First-principles data

## ZnHg2PbTe4 (space group Amm2)
GGA-PBEsol results
mass density: 6.912 g cm⁻³
nearest-neighbor distance averaged over all atoms: 2.770 Å
lattice parameter a: 9.145 Å
b-axis lattice constant: 9.287 Å
c-axis length: 13.40 Å

## Mn3AgN (space group P-4m2)
GGA-PBE results
lattice parameter a: 4.005 Å
c-axis length: 3.880 Å
mass density: 7.648 g cm⁻³
nearest-neighbor distance averaged over all atoms: 2.125 Å
minimum distance from Mn to its nearest neighbors: 1.940 Å
longest center-to-vertex distance in the Mn coordination polyhedron: 2.004 Å

## InGaSe2 (space group P-6m2)
MACE-MPA-0+D3(BJ) (machine-learned potential) results
second-order elastic constant C44: 11.46 GPa

## Co7Mo3W3 (space group R3m), +3% uniaxial strain along [0001], other dimensions held
GGA-PBE results
density of states within about 0.4 eV of the Fermi energy: 1.187 states/eV per atom
spin polarization P close to the Fermi level: -5.39 %
max. atomic spin moment m_s: 0.955 μB

## TiSr2N2I2 (space group I4/mmm), at 10 GPa
r²SCAN results
computed E_g^dir: 0.675 eV

## PbSi5C3Ge3 (space group P3m1), +1.5% uniaxial strain along [1-100]
GGA-PBEsol results
computed E_gap: 0.00 eV

## Sc2MnSiN4 (space group P-6m2)
GGA-PBEsol results
formation energy per atom: -0.90 eV per atom

## NbWO4 (space group Pmmm)
CHGNet 0.3.0 (machine-learned potential) results
remark: doubtful: it relaxed to a cell whose proportions differ from the given one's by over 8%
B_0: 169 GPa

## rock-salt ZrN (space group Fm-3m), +2% uniaxial strain along [001]
r²SCAN results
total DOS at the Fermi energy: 0.333 states/eV per atom
mean magnitude of the group velocity on the Fermi surface: 10.18 10⁵ m/s
ΔE vs. the undeformed cell: 7.052 meV/atom
uniaxial stress σ (positive in tension): 9.152 GPa

## alpha-cobalt, -0.8% biaxial strain in the (0001) plane
r²SCAN results
minimum optical phonon frequency ω_min at the Γ point (imaginary modes negative): -280.1 cm-1

## NbSe2, sheet, +2.4% biaxial strain in its plane
GGA-PBE results
WF: 5.62 eV

## Sc2AlN3 (space group Immm), +1.5% biaxial strain in the (001) plane
GGA-PBEsol results
minimum optical phonon frequency ω_min at the Γ point (imaginary modes negative): -70.66 cm-1